Simulation summary

[r2SCAN+rVV10] t-ZrO₂:Sc (P42/nmc) with 12.5% Sc on the cation sublattice and 3.12% charge-compensating V_O on the O sublattice, +2% biaxial strain relative to the polar phase's (111) plane, lowest-energy orientation for this phase, one Zr₂₈Sc₄O₆₂ SQS cell (remark: the tetragonal cell is distorted, and is tetragonal only on average): average AIM (Bader) charge of Sc = 2.12 e, average AIM (Bader) charge of Zr = 2.69 e, average AIM (Bader) charge of O = -1.35 e
[HSE06] quartz (silicon dioxide) (P3₂21, No. 154), Ga_Si-C_Si complex, lowest formation energy configuration for each q (remark: not checked against measurements): trace of the relaxation volume tensor for q = -1, E_F at the VBM = -21.3 Å³, relaxation volume at charge -1, Fermi level at the bottom of the conduction band = -38.1 Å³, dE_f/dε_∥ ((001) biaxial strain, tension positive, charge state -1, E_F = E_VBM) = 67 meV/%, strain sensitivity of the defect formation energy under [100] uniaxial tensile stress, signed minimum over orientations (q = -1, Fermi level at VBM) = -5 meV/%, max ∂E_form/∂ε for [100] uniaxial stress, tension positive, maximum taken over orientations, charge state q = -1, ε_F = VBM = 65 meV/%
[r2SCAN+rVV10] β-Si₃N₄(0001) (NH₂: 6.0 nm⁻², NH: 6.0 nm⁻²), band of the bend of NH bonded to two Si (one mode per cell) at the reacting site after the step N-HfCl(NH2)2* + NH3 → N-Hf(NH2)3* + HCl (earlier: HfCl4 binds at N-H and loses Cl as HCl, then NH3 replaces the grafted group's Cl with NH2, releasing HCl (twice)), cell area 1.5 nm² (remark: such values missed their lab check in r2SCAN+rVV10; the product may have lower forms): ω_harm = 1188 1/cm, ω_harm (D in place of H) = 1016 1/cm
[r2SCAN ΔSCF on r2SCAN+rVV10 geometries] fluorinated monoclinic HfO2(001), with 7.6 bridging F per nm², C atom (in C4F5; bonded to 2 F and C; one of 2 alike) of reacted hexafluorobutadiene (split into C4F5 (on Hf and O) and F (on Hf)), coverage 0.95 per nm² (remark: not checked against measurements; one of several forms of this termination; the surface is metastable, as it has a lower form; other products may be lower): C 1s binding energy shift relative to C bonded to 2 F and C in gas-phase C₄F₆ = -0.92 eV, C 1s BE shift due to initial-state effects (ref. C bound to 2 F and C in C₄F₆ vapour) = 0.46 eV, C 1s BE shift due to final-state effects (ref. C bound to 2 F and C in C₄F₆ vapour) = -1.38 eV
[r2SCAN+rVV10//rev-vdW-DF2] elementary step SiCl₂OC(CH₃)(CHC(CH₃)(O))* → SiCl₂* + acac* on Sc/Si-terminated ScSi(010), axis setting c < a < b, acac: acetylacetonate (remark: the same calculation in rev-vdW-DF2 missed its lab check; the barrier may be too low, as DFT didn't follow the whole path): activation energy from the adsorbed reactant = 1.00 eV
[r²SCAN] amorphous In-Ga oxide (In:Ga = 1:1), O atom (bonded to 2 In and 1 Ga; 3.78 Å from the defect) at an O vacancy (charge +2; the missing O was bonded to 3 In and 1 Ga; nearest metals In at 2.3 Å, Ga at 2.4 Å, In at 2.6 Å, In at 2.8 Å and In at 3.8 Å) (remark: not checked against measurements; a learned potential made the glass; without the cell's charged background, about 0.2 eV higher per unit of positive charge; with the core hole its sign may differ): initial-state chemical shift of the O 1s binding energy from its mean in the defect-free film = 0.24 eV, ΔE_B(O 1s, initial state) with respect to the same site in the defect-free cell = 0.14 eV
[PBE0-D3(BJ)//ωB97X-D3(BJ)] pre-reactive complex for the protonolysis reaction WO(NH₂)Cl₃ + NH₃ → WO(NH₂)₂Cl₂ + HCl in the gas phase, total electron spin 0 (remark: not checked against measurements): enthalpy minus the summed enthalpies of the isolated reactants, all at 298 K = -97.8 kJ mol⁻¹
[r²SCAN] zinc-blende gallium(III) phosphide, Va_P-S_P complex, ground-state configuration along the migration path (remark: a rival form or path lies close; not checked against measurements): trace of the relaxation volume tensor for q = -2, E_F at the VBM = -5.1 Å³, relaxation volume at charge -2, Fermi level at the bottom of the conduction band = 1.0 Å³
[LAK on r2SCAN geometries] amorphous multicomponent oxide with In, Ga and Zn cations in a mole ratio of 1:3:6, O atom (bonded to 1 In and 2 Ga at 1.84 to 2.11 Å), quenched structure 8, no defects (remark: such values missed their lab check; a learned potential made the glass): ¹⁷O NMR quadrupolar coupling parameter C_Q = 4.48 MHz
[LC-ωPBE-D3(BJ)/SMD//B3LYP-D4 with no outer waters] aqueous conversion of [Pt(CH2N5)2(H2O)2] (square planar, singlet, ligand bound by 2 ring N) to [Pt(CH2N5)(CH3N5)(OH)(H2O)] (square planar, singlet, ligand bound by 2 ring N, protonated at ring N), balanced by liquid water; ligand, in any protonation state: 5-aminotetrazolate (remark: not checked against measurements): standard free energy change ΔG° at 25 °C = -7.5 kJ mol⁻¹
[TASK] Pt on Si's site with added H near the HfO₂/SiO₂/Si₀.₇₅Ge₀.₂₅(001) interface, with Si₀.₇₅Ge₀.₂₅ strained to Si, 3.1 Å into Si₀.₇₅Ge₀.₂₅ from interface 1 (top (001) face of Si₀.₇₅Ge₀.₂₅, in contact with SiO₂) (remark: one site in one model; shallow levels aren't counted): preferred charge state in the p-type limit (Fermi level at the Si₀.₇₅Ge₀.₂₅ VBM) = 0.00 e, stable charge state at the CBM of Si₀.₇₅Ge₀.₂₅ = -1 e
[HSE06 on r2SCAN geometries] Pb-substituted 3C-SiC (F-43m) at a doping level of 1.5×10²¹ atoms/cm³ (3.12% of Si lattice positions), periodic charge-neutral doping, pristine r2SCAN lattice constants, SOC not included (remark: not checked against measurements): mean energy of the Pb s level in the conduction band (above the valence band edge) = 5.13 eV, bottom of the Pb s level in the conduction band (above the valence band edge) = 5.13 eV, top of the Pb s level in the conduction band (above the valence band edge) = 5.13 eV, filling of the Pb s level in the conduction band = 0.0 %, share on Pb of the Pb s level in the conduction band = 27 %
[rev-vdW-DF2] NH* → H* + N* on the Si-terminated HfSi(210) surface (b < c < a setting) (remark: not checked against measurements): reaction energy for separately adsorbed reactants and products = 0.38 eV
[HISS] model 4 of the hollow-site C adatom (Si3≡C•) near the polar-face SiO₂/4H-SiC interface, 0.5 Å into the amorphous SiO2 from interface 1, the Si face, (0001), of 4H-SiC against SiO2, total charge 0, reaction: C• + H2 → C-H + H (remark: one path at one site in one model; the same calculation in HSE06 missed its lab check): ΔE(∞), reactants and products each at infinite separation = -0.16 eV
[r2SCAN+rVV10] a shorted capacitor of polar (Pca21) ZrO2 (001) between Ti-ended TiN(111) electrodes, 10 cation planes thick, rock-salt TiN strained to fit the film, abrupt single-domain model, polarization counted from cubic fluorite, at the interface that the polarization points away from (remark: not checked against measurements): film–electrode spacing, measured from the outermost cations to the first electrode plane = 2.78 Å, intralayer buckling of the electrode's 1st layer = 0.16 Å, Q_Bader/A of the electrode's nearer half = 5.91 e/nm², average Bader charge of the film's outermost O atoms = -1.41 e, max. height of film O above the film's terminating cation layer = 1.65 Å
[optB88-vdW//rev-vdW-DF2] HCHO* decomposition to HCO* and H* on the (0001) face of ruthenium carrying 2.5 acetylacetonate groups per square nanometer, 1.59 nm² cell, acac: acetylacetonate (remark: the same calculation in rev-vdW-DF2 missed its lab check on clean surfaces' barriers; the clean surface's cell may differ in width): change in apparent activation energy relative to the clean surface, both measured from the gas phase = 0.36 eV